Calculated properties

compound, space group, system, method, (0001) out-of-plane strain [%]
SiSn, P6̄m2, +0.75% (0001) biaxial strain, r²SCAN, -0.223
wurtzite AlN, P6₃mc, +3% (0001) biaxial strain, PBEsol, -1.984
ScAlN₂, P3m1, -1.2% (0001) biaxial strain, PBEsol, 1.664
zincite (ZnO), -, +0.5% (0001) biaxial strain, PBEsol, -0.516
IrAl₃, P6₃/mmc, -3% (0001) biaxial strain, r²SCAN, 0.930
hcp Ag, P6₃/mmc, +0.5% (0001) biaxial strain, PBEsol, -0.429
B₂NP, P3m1, +0.75% (0001) biaxial strain, PBEsol, -0.134
Zn₂STe, P3m1, +2% (0001) biaxial strain, PBEsol, -1.135